{"formula": "hydroxylated (0001) surface of α-Al2O3 with a bridging OH density of 15.3 nm⁻²", "case": "surface Al atom (bonded to 5 O, and to F of the adsorbate; 1.3 Å below the adsorbate-free surface's top heavy atom) beside reacted PF5 (split into F4HOP (with OH from the slab, with no bond to the surface) and F (on Al)), adsorption density 0.73 nm⁻²", "xc": "PBEsol ΔSCF on r2SCAN+rVV10 geometries", "remark": "its lab check passed, but had no case like this; its calibration, in a metal, may not carry over; other products may be lower", "BE(Al 2p3/2) relative to E_vac of the surface prior to adsorption (single-line experimental calibration) [eV]": 77.79}
{"formula": "bare, unpassivated (110) NiAl", "case": "surface Al atom (bonded to 6 Ni and 4 Al, and to O of the adsorbate; 0.1 Å above the adsorbate-free surface's top heavy atom; one of 2 alike) beside intact adsorbed Cr(CO)6, adsorption density 1.08 nm⁻²", "xc": "RPBE ΔSCF on r2SCAN+rVV10 geometries", "remark": "its lab check passed, but had no case like this; its calibration, in a metal, may not carry over; at best metastable, as a reacted form is lower", "binding energy E_b of the aluminum 2p3/2 level with respect to the Fermi energy after calibration to one experimental line [eV]": 73.04}
{"formula": "bare, unpassivated (110) RuAl", "case": "surface Al atom (bonded to 6 Ru and 2 Al, and to F of the adsorbate; level with the adsorbate-free surface's top heavy atom; one of 2 alike) beside reacted MoF6 (split into F5Mo (on Al and Ru) and F (on Al and Ru)), adsorption density 1.00 nm⁻²", "xc": "r2SCAN ΔSCF on r2SCAN+rVV10 geometries", "remark": "its lab check passed, but had no case like this; its calibration, in a metal, may not carry over; other products may be lower", "binding energy E_b of the aluminum 2p3/2 level with respect to the Fermi energy after calibration to one experimental line [eV]": 72.38}
{"formula": "OH-terminated α-cristobalite SiO2(101) bearing 4.9 single Si–OH groups per square nanometer", "case": "Al atom (in C9H23Al2O2; bonded to 2 O and C, and to O of the surface) of the adsorbed product of the step O-SiMe3* + [AlMe2(OiPr)]2 → O-Al2Me3(OiPr)2* + SiMe4 (earlier: SiMe3(NMe2) binds at O-H and loses NMe2 as HNMe2), adsorption density 0.61 nm⁻²", "xc": "PBEsol ΔSCF on r2SCAN+rVV10 geometries", "remark": "its lab check passed, but had no case like this; its calibration, in a metal, may not carry over; the product may have lower forms", "BE(Al 2p3/2) relative to E_vac of the surface prior to adsorption (single-line experimental calibration) [eV]": 79.34}
{"formula": "pristine Cu(111)", "case": "Al atom (in Al2Cl5; bonded to 3 Cl, and to 3 Cu of the surface; one of 2 alike) of reacted Al2Cl6 (split into Al2Cl5 (on Cu) and Cl (on Cu)), adsorption density 1.14 nm⁻²", "xc": "r2SCAN ΔSCF on r2SCAN+rVV10 geometries", "remark": "its lab check passed, but had no case like this; its calibration, in a metal, may not carry over; other products may be lower", "binding energy E_b of the aluminum 2p3/2 level with respect to the Fermi energy after calibration to one experimental line [eV]": 74.12}
{"formula": "bare, unpassivated (10-10) AlN", "case": "surface Al atom (bonded to 3 N, and to O of the adsorbate; 0.1 Å above the adsorbate-free surface's top heavy atom) beside intact adsorbed acetylacetone (enol), adsorption density 1.08 nm⁻²", "xc": "PBEsol ΔSCF on r2SCAN+rVV10 geometries", "remark": "its lab check passed, but had no case like this; its calibration, in a metal, may not carry over; at best metastable, as a reacted form is lower", "BE(Al 2p3/2) relative to E_vac of the surface prior to adsorption (single-line experimental calibration) [eV]": 78.33}
{"formula": "pristine Al(111)", "case": "surface Al atom (bonded to 9 Al, and to W of the adsorbate; level with the adsorbate-free surface's top heavy atom; Al-Al 2.78 to 2.86 Å, Al-adsorbate W 3.11 Å) beside reacted WF6 (split into F5W (on Al) and F (on Al)), adsorption density 0.91 nm⁻²", "xc": "RPBE ΔSCF on r2SCAN+rVV10 geometries", "remark": "its lab check passed, but had no case like this; other products may be lower", "binding energy E_b of the aluminum 2p3/2 level with respect to the Fermi energy after calibration to one experimental line [eV]": 72.56, "Al 2p3/2 binding energy shift relative to the substrate peak [eV]": -0.08}
{"formula": "amorphous InGaZnO4 with 6.9 OH per nm²", "case": "Al atom (in AlClHO; bonded to O and Cl, and to 2 O of the surface) of the adsorbed product of the step O-AlCl2* + H2O → O-AlCl(OH)* + HCl (earlier: AlCl3 monomer binds at O-H and loses Cl as HCl), coverage 0.86 per nm²", "xc": "r2SCAN ΔSCF on r2SCAN+rVV10 geometries", "remark": "its lab check passed, but had no case like this; one small patch, and a learned potential made the glass; the surface is metastable, as it has a lower form; its calibration, in a metal, may not carry over; the product may have lower forms", "BE(Al 2p3/2) relative to E_vac of the surface prior to adsorption (single-line experimental calibration) [eV]": 78.57}